DFT results

When As on O's site at the threading screw (c-type) dislocation in ZnO in P63mc (Burgers vector [0001], line along [0001], lowest core structure found, one defect per 10.4 Å of line) is calculated with r²SCAN, the distance from As to its nearest atom (at the core, charge +3) is 1.80 Å, the Löwdin charge of As (at the core, charge +3) is 0.31 e, the distance of its best site from the core's centre (charge +3) is 0.8 Å and the excess Voronoi volume of its best site in the clean core (charge +3) is -3.3 %.